DFT results

MACE-MPA-0 (machine-learned potential) predicts that the (001) SnGe2 surface in Imma (hydrogen-terminated film, 12.0 Å thick) has a surface formation energy with respect to the bulk and H2 molecules of 0.509 J/m2.